DFT results

Formula  Symmetry  System  Functional  Remark  Substitution energy [eV]
Mn2CoZn  P4mm  Cu(Co), 1-in-8 replacement  r2SCAN  doubtful: it includes the strain energy of another functional's geometry  1.00
Pb3SnSe4  Pmn2_1  Sb(Pb) (site 1 of 2), 1-in-12 replacement  r2SCAN+rVV10+SOC  doubtful: it includes the strain energy of another functional's geometry  1.03